Q: What does GGA-PBEsol give for Fe3CoB2 (Fmm2)?
A: The volume per atom is 8.5 Å3/atom.